At the DD-RSH-CAM level, interstitial W in Al7BN8 (Cm) (an ordered alloy) (remark: this charge state isn't settled) shows a shortest W–B separation, defect charge -2 of 1.88 angstrom and a shortest W–B separation, defect charge -3 of 1.90 angstrom.